Computed values

Calculations on TiPS [Immm] with PBEsol yield a density of electronic states g(E) within roughly 0.2 eV on either side of the Fermi level of 0.158 states/eV per atom.